First-principles data

At the PET-OMAD-S (machine-learned potential) level, MgZr3 (Pmmn) shows a Voigt–Reuss–Hill shear modulus of 35.78 GPa, an E_Hill of 93.43 GPa, an isotropic Poisson ratio (VRH) of 0.306, an aggregate compressional wave velocity V_P of 4.747 km/s, a v_t (polycrystal) of 2.511 km/s and an elastic Debye temperature θ_D of 299.1 K.
According to PET-OMat-S (machine-learned potential), MnAl5Cd (Ama2, no. 40) has a Voigt–Reuss–Hill shear modulus of 44.88 GPa, an E_Hill of 113.7 GPa, a Γ-point frequency of the computational cell's topmost phonon branch of 416.2 cm⁻¹, an excess enthalpy over a mechanical mixture of Cmcm MnAl6 and Cmcm MnCd6 of 85.60 meV/atom, an isotropic Poisson ratio (VRH) of 0.267 and an aggregate compressional wave velocity V_P of 5.689 km/s.
At the MACE-MPA-0 (machine-learned potential) level, AuAgIn (I4mm, no. 107) shows a Voigt–Reuss–Hill shear modulus of 13.96 GPa, an E_Hill of 39.52 GPa, an elastic stiffness constant C11 of 78.00 GPa, an elastic stiffness constant C12 of 72.76 GPa, an elastic stiffness constant C13 of 69.53 GPa and an elastic stiffness constant C33 of 143.2 GPa.
At the PET-OMat-S (machine-learned potential) level, CaTi2In2Ga2 (Imm2, no. 44) shows a Voigt–Reuss–Hill shear modulus of 37.71 GPa, an E_Hill of 95.43 GPa, a Γ-point frequency of the computational cell's topmost phonon branch of 249.6 cm⁻¹, an excess enthalpy over a mechanical mixture of I4/mmm CaTi2Ga4 and I4/mmm CaTi2In4 of 28.56 meV/atom, an isotropic Poisson ratio (VRH) of 0.266 and an aggregate compressional wave velocity V_P of 4.479 km/s.